formula  symmetry  method  E_form [eV atom⁻¹]
ScZr₂Pd₂  P4/mbm  r2SCAN  -0.57
SrPdO₂  Cmme  r2SCAN  -1.81